hybrid DFT (HSE06) gives the ordered La<sub>2</sub>AsTe<sub>0.5</sub>S<sub>0.5</sub> (110) surface (Imma, no. 74) (9.2-Å-thick slab) (remark: doubtful) an electron work function of 2.74 eV.
HISS predicts that the (11-20) facet of strontium yttrium platinum phosphide (SrYPt<sub>2</sub>P<sub>2</sub>) (P-3m1, no. 164) (4.1-Å-thick slab) has a calculated electronic band gap of 0.00 eV.
DFT (r2SCAN) predicts that the Cu<sub>2</sub>CdGeS<sub>3</sub>Te (010) surface (Cm, no. 8) (11.9-Å-thick slab) has a VBM depth below vacuum of 5.58 eV.
RPA@r2SCAN gives magnesium palladium boride (Mg<sub>2</sub>Pd<sub>6</sub>B) (Fm-3m, no. 225) a formation energy per atom of -0.61 eV/atom.
r2SCAN+rVV10 predicts that Pb substituting for Sn in L12 Pt3Sn (Pm-3m) (1 in 8) has an energy of substitution of 1.14 eV.
HISS predicts that the (10-10) facet of scandium zinc telluride (Sc<sub>6</sub>ZnTe<sub>2</sub>) (P-62m, no. 189) (6.7-Å-thick slab) has an electron work function of 3.09 eV.
DFT (r2SCAN) predicts that the (110) facet of Sc-Ir-Ni compound Sc<sub>5</sub>IrNi<sub>4</sub> (P4/mmm, no. 123) (8.8-Å-thick slab) has an electron work function of 3.67 eV.
DD-RSH-CAM predicts that a neutral Fr-site vacancy (V<sub>Fr</sub>) in FrAsSe<sub>3</sub> (P2<sub>1</sub>, no. 4) (cell size N<sub>atoms</sub> = 30) (remark: doubtful) has a total spin magnetic moment of the cell of 0.000 Bohr magnetons and a max. atomic spin moment m<sub>s</sub> of 0.001 Bohr magnetons.
r2SCAN+D3(BJ)-ATM+SOC predicts that CdHg6SeTeS5 (Cm) (remark: doubtful: it includes the strain energy of another functional's geometry) has an excess enthalpy over a mechanical mixture of Imm2 CdHg<sub>6</sub>SeTe<sub>6</sub> and Imm2 CdHg<sub>6</sub>SeS<sub>6</sub> of 6.720 meV per atom.
BEEF-vdW predicts that the (001) facet of Zr-Ti-Pd compound ZrTiPd (P4/nmm, no. 129) (10.5-Å-thick slab) has an electron work function of 4.19 eV.
HSE03 predicts that a neutral Al-site vacancy (V<sub>Al</sub>) (10-fold site) in Ca-Ag-Al compound Ca<sub>3</sub>Ag<sub>4</sub>Al<sub>7</sub> (P-1, no. 2) (cell size N<sub>atoms</sub> = 28) has a density of electronic states g(E) within roughly 0.4 eV on either side of the Fermi level of 0.357 states/eV per atom.
hybrid DFT (HSE06) gives substitutional Ir on the vanadium site (Ir<sub>V</sub>) in CV<sub>2</sub> (P-3m1, no. 164) (on 1 of 18 sublattice sites) a density of electronic states g(E) within roughly 0.4 eV on either side of the Fermi level of 0.350 states/eV per atom.
DFT-PBEsol predicts that neutral antisite Mn on the Ni sublattice (Mn<sub>Ni</sub>) (site 3 of 3) in Mn-Fe-Ni compound Mn<sub>2</sub>Fe<sub>3</sub>Ni<sub>5</sub> (P2/m, no. 10) (cell size N<sub>atoms</sub> = 30) (remark: doubtful) has a spin polarization near the Fermi level of -8.84 %, a total spin magnetic moment of the cell of 30.37 Bohr magnetons and a max. atomic spin moment m<sub>s</sub> of 2.551 Bohr magnetons.
DFT (LDA) predicts that the Zr-Ru-Pd compound Zr<sub>4</sub>RuPd (P4/mmm, no. 123) has a density of electronic states g(E) within roughly 0.4 eV on either side of the Fermi level of 0.854 states/eV per atom.
DFT-PBEsol gives the (010) facet of Ba-Pt-In-Sn compound BaPt<sub>2</sub>InSn (P2<sub>1</sub>/m, no. 11) (9.3-Å-thick slab) a density of electronic states g(E) within roughly 0.2 eV on either side of the Fermi level of 0.530 states/eV per atom.
PET-OMAD-S (machine-learned potential) predicts that the ordered LaSe<sub>0.8</sub>S<sub>0.2</sub> (110) surface (I4/mmm, no. 139) (6.0-Å-thick slab) has a specific surface energy of 0.49 J m⁻².
DFT (r2SCAN) gives neutral antisite Au on the Sn sublattice (Au<sub>Sn</sub>) (next to 4 Au and 8 Pd) in Pd-Au-Sn compound Pd<sub>7</sub>Au<sub>6</sub>Sn<sub>3</sub> (P4/mmm, no. 123) (cell size N<sub>atoms</sub> = 32) an average displacement of first-nearest-neighbor atoms away from the defect site of -0.012 Å and a greatest distance moved by any host atom of 0.088 Å.
hybrid DFT (HSE06) gives the Ta-Al compound Ta<sub>3</sub>Al<sub>2</sub> (P4/mbm, no. 127) (remark: doubtful: it includes the strain energy of another functional's geometry) a formation energy per atom of -0.33 eV/atom.
MS-PBEl predicts that Hf5SnSb2 (C2/c) has a density of electronic states g(E) within roughly 0.4 eV on either side of the Fermi level of 0.702 states/eV per atom.
r2SCAN+D3(BJ) predicts that substitutional W on the Ta site (W<sub>Ta</sub>) (site 2 of 3) in tantalum(IV) selenide (P-6m2, no. 187) (on 1 of 16 sublattice sites) (remark: doubtful: the cells may differ in a second way, such as a distortion that only some of them made, so their differences needn't come from the stated change) has a density of electronic states g(E) within roughly 0.4 eV on either side of the Fermi level of 0.589 states/eV per atom.
DFT (r2SCAN) gives neutral antisite Al on the In sublattice (Al<sub>In</sub>) in Hf-In-Al compound Hf<sub>9</sub>In<sub>2</sub>Al (P4/mmm, no. 123) (24 atoms per supercell, pure elements as reference) a formation energy E<sub>f</sub> of -0.20 eV.
TM gives Al substituting for Si (site 2 of 2) in W2TiSi2C5 (P3m1) (1 in 8) (remark: doubtful: it includes the strain energy of another functional's geometry) an energy of substitution of 0.03 eV.
r2SCAN+rVV10 gives the neutral Nb self-interstitial (Nb<sub>i</sub>) in palladium niobium selenide (PdNb<sub>2</sub>Se<sub>6</sub>) (C2/m, no. 12) (27 atoms per supercell, pure elements as reference) a formation energy E<sub>f</sub> of 0.34 eV.
SevenNet-0 (machine-learned potential) gives a neutral Pt-site vacancy (V<sub>Pt</sub>) (site 2 of 2) in TaPt<sub>2</sub>S<sub>3</sub>Se<sub>3</sub> (P3m1, no. 156) (36 atoms per supercell, pure elements as reference) (remark: doubtful: it includes the strain energy of another functional's geometry) a formation energy E<sub>f</sub> of 2.36 eV.
DFT-PBEsol predicts that the Sc<sub>5</sub>SiTe<sub>4</sub> (100) surface (I4/m, no. 87) (4.5-Å-thick slab) has an electron work function of 3.60 eV.
DFT (r2SCAN) gives the Mg-Cd-Sc-Ta compound Mg<sub>2</sub>CdSc<sub>3</sub>Ta<sub>3</sub> (Fmm2, no. 42) (remark: doubtful: the average over energy may be far from the value at the Fermi level itself, and can even change the other way) a density of electronic states g(E) within roughly 0.4 eV on either side of the Fermi level of 0.597 states/eV per atom.
hybrid DFT (HSE06) predicts that the (110) facet of Ba-Mg compound Ba<sub>3</sub>Mg<sub>2</sub> (P4/mmm, no. 123) (12.1-Å-thick slab) has a density of electronic states g(E) within roughly 0.2 eV on either side of the Fermi level of 0.985 states/eV per atom.
hybrid DFT (HSE06) gives a (100) film of magnesium lanthanum phosphide (MgLa<sub>2</sub>P<sub>2</sub>) (thickness ≈ 12 Å, indices referred to the ordered cell, Sm substituted for the outermost La) a calculated electronic band gap of 0.00 eV.
DFT (r2SCAN) predicts that PuRu (Pm-3m) (remark: doubtful) has a net magnetization of 2.17 μB per atom.
optPBE-vdW predicts that a neutral P-site vacancy (V<sub>P</sub>) in tungsten iron phosphide (W<sub>2</sub>Fe<sub>3</sub>P) (P6<sub>3</sub>/mmc, no. 194) (36 atoms per supercell, pure elements as reference) (remark: doubtful: it includes the strain energy of another functional's geometry) has a formation energy E<sub>f</sub> of 2.91 eV.
DFT-PBEsol predicts that the (100) surface of ZrAuAl2 (Cmcm) (10.2 Å film) has a calculated electronic band gap of 0.00 eV.
SG4 predicts that the (111) facet of Sr-Ca-Ir compound Sr<sub>2</sub>Ca<sub>6</sub>Ir (Fm-3m, no. 225) (19.5-Å-thick slab) has a calculated electronic band gap of 0.00 eV.